- clean W(110) compared with amorphous SiO2 with an OH density of 4.1 nm⁻², initial uptake of trimethylaluminium after the inhibitor bis(dimethylamino)dimethylsilane (100 Pa; a full layer wherever it stays), p_precursor = 10 Pa: transition-state theory on optB88-vdW//r2SCAN+rVV10 (no better than guessing on published processes) (remark: r2SCAN+rVV10 missed its lab check on sticking probabilities; first steps on ideal surfaces, not a film's selectivity; one patch of a glass that a learned potential made; the limits are for a further step that takes 1 s or no time; the slab has a lower form; this approach missed its lab check on selectivity; uptake on SiO2 is rough; uptake on W(110) is rough) lower bound on log10 of the ratio of uptake rates, W(110) to SiO2, at 150 °C -12.6, lower bound on log10 of the ratio of uptake rates, W(110) to SiO2, at 250 °C -5.9, lower bound on log10 of the ratio of uptake rates, W(110) to SiO2, at 350 °C -5.0, log10(uptake rate on W(110) / uptake rate on SiO2) at 150 °C, upper limit 4.9, log10(uptake rate on W(110) / uptake rate on SiO2) at 250 °C, upper limit 4.0, log10(uptake rate on W(110) / uptake rate on SiO2) at 350 °C, upper limit 3.3